Calculated properties

We ran HSE06 on C on N's site next to O on N's site in Si2N2O (Cmc21) (charge +1, spin 1/2, about C1 symmetry, nucleus: Si with 2 O at 1.59 to 1.78 Å, 1 N at 1.69 Å and 1 C at 1.79 Å, 1.79 Å from the atom with the most spin) (remark: the isotropic part lacks core polarization) and found that its smallest-magnitude principal value of the ²⁹Si hyperfine tensor is 42.2 MHz, its ²⁹Si hyperfine parameter A2 (principal values ordered by magnitude) is 45.9 MHz and its silicon-29 hyperfine interaction along the principal axis of strongest coupling is 47.0 MHz.